Computed values

formula  case  functional  remark  result
amorphous SiO2 with 4.1 OH per nm²  MoO2Cl2 adsorbed on a full inhibitor layer of tris(dimethylamino)(methyl)silane (bound by SiMe(NMe2)3 + H* → SiC5H15N2* + C2H7N; 1.4 per nm²), 1.45 nm² cell, gas at 10 Pa  transition-state theory on optB88-vdW//r2SCAN+rVV10  not checked against measurements; one patch of a glass that a learned potential made; the slab has a lower form; with estimated vibrations  log10 θ_eq of the intact molecule at 400 °C, neglecting reactions -8.9
Sn_In point defect close to the interface of amorphous HfO2 on amorphous In2O3  3.0 Å into the amorphous In2O3 from interface 1  HISS  one site in one model; a metastable level in HSE06; the glass itself may hold the carrier; includes a wider rearrangement of the stack; the same calculation in HSE06 missed its lab check  thermodynamic transition level ε(+3/+2) relative to the valence band maximum of amorphous In2O3 2.56 eV; thermodynamic transition level ε(+2/+1) relative to the valence band maximum of amorphous In2O3 0.65 eV